First-principles data

r2SCAN meta-GGA run on FeCoSn2 (P2/m, monoclinic) finished: compression modulus = 107 GPa
r2SCAN+rVV10 run on thallium indium sulfide-III (0001) (P6_3/mmc, hexagonal) finished: electron affinity at the semilocal level = 3.65 eV, E_vac − E_VBM (semilocal DFT) = 4.10 eV
r2SCAN meta-GGA run on La5V3O7S6 (Pmmn, orthorhombic) finished: compression modulus = 110 GPa
the study of adsorption in HSE06 (starting from r2SCAN's structures) run on YHf2B6 (11-21) (P6/mmm, hexagonal) finished: HSE06-calculated hydrogen adsorption energy ΔE_H = -1.12 eV
the study of adsorption in BEEF-vdW (on RPBE's structures) run on Mg2Pt5Ge (201) (Pbam, orthorhombic) finished: BEEF-vdW ensemble uncertainty in the O adsorption energy = 0.22 eV, σ(E_ads) of CO from the BEEF-vdW ensemble = 0.17 eV, BEEF-vdW ensemble uncertainty in the adsorption energy difference between O and CO = 0.34 eV
the study of doping limits (r2SCAN, against HSE06's band edges) run on SrGeO3 (Pm-3m) finished: p-type doping limit relative to the valence band maximum = 0.93 eV
r2SCAN+rVV10 run on Cu15Te8 (P3m1, trigonal) finished: cell volume per atom = 18.6 Å³/atom
r2SCAN+rVV10 run on Y2ReAl3 (P63/mmc) finished: G-modulus = 69 GPa, elastic modulus = 171 GPa
r2SCAN meta-GGA run on FeB-type TiSi (Pnma), neutral Ti vacancy finished: vacancy-induced change in total magnetic moment = 0.00 Bohr magnetons
r2SCAN+D4 run on TiTaSe (P4/nmm) finished: sliding barrier ΔE_slide = 5.95 meV/Å^2, sliding barrier ΔE_slide (larger value if there are two inequivalent gaps) = 5.95 meV/Å^2
r2SCAN+rVV10 run on Mn2Al (I4/mmm, tetragonal) finished: magnetic moment per atom = 0.00 μ_B/atom
r2SCAN meta-GGA run on La2Cu2O5 (Pbam) finished: maximum atomic magnetic moment μ_max = 0.51 Bohr magnetons, magnetisation μ_0M = 0.00 T, min(E_non-FM) − E_FM = -92 meV per magnetic atom